r²SCAN+rVV10 predicts that the Pb(111)/MoS2 monolayer junction has an unrelaxed work of separation W_sep of 0.448 J m⁻², a height of the monolayer above the substrate surface of 3.227 Å, a WF of the contact of 3.850 eV and a vacuum-level shift ΔE_vac upon sheet adsorption of 0.690 eV. r²SCAN+rVV10 predicts that monolayer WSe2 on NbSe2 has an unrelaxed work of separation W_sep of 0.310 J m⁻², a height of the monolayer above the substrate surface of 3.417 Å, a WF of the contact of 5.799 eV and a vacuum-level shift ΔE_vac upon sheet adsorption of -0.473 eV. r²SCAN+rVV10 gives the Zn(0001)/PdS2 monolayer junction an unrelaxed work of separation W_sep of 0.479 J m⁻², a height of the monolayer above the substrate surface of 2.82 Å, a WF of the contact of 4.300 eV and a vacuum-level shift ΔE_vac upon sheet adsorption of 0.186 eV. r²SCAN+rVV10 predicts that monolayer WS2 on Os(0001) has an unrelaxed work of separation W_sep of 1.359 J m⁻², a height of the monolayer above the substrate surface of 2.352 Å, a WF of the contact of 5.454 eV and a vacuum-level shift ΔE_vac upon sheet adsorption of -0.944 eV. r²SCAN+rVV10 predicts that monolayer ZrS2 on NbN(100) has an unrelaxed work of separation W_sep of 1.788 J m⁻², a height of the monolayer above the substrate surface of 2.555 Å, a WF of the contact of 3.198 eV and a vacuum-level shift ΔE_vac upon sheet adsorption of 2.004 eV. r²SCAN+rVV10 gives the Au(110)/antimonene monolayer junction an unrelaxed work of separation W_sep of 1.088 J m⁻², a height of the monolayer above the substrate surface of 2.36 Å, a WF of the contact of 5.062 eV and a vacuum-level shift ΔE_vac upon sheet adsorption of -0.803 eV. r²SCAN+rVV10 gives the NiAl(110)/MoS2 monolayer junction an unrelaxed work of separation W_sep of 0.750 J m⁻², a height of the monolayer above the substrate surface of 2.371 Å, a WF of the contact of 4.822 eV and a vacuum-level shift ΔE_vac upon sheet adsorption of 0.029 eV. r²SCAN+rVV10 gives monolayer phosphorene on Cd(0001) an unrelaxed work of separation W_sep of 0.549 J m⁻², a height of the monolayer above the substrate surface of 3.165 Å, a WF of the contact of 3.915 eV and a vacuum-level shift ΔE_vac upon sheet adsorption of 0.450 eV.